{"formula": "BeCdGe₂P₄", "sg": "No. 82", "xc": "DFT-HSE06", "formation energy [eV/atom]": -0.21}
{"formula": "KInO₂", "sg": "No. 194", "xc": "DFT (LDA)", "formation energy [eV/atom]": -1.99}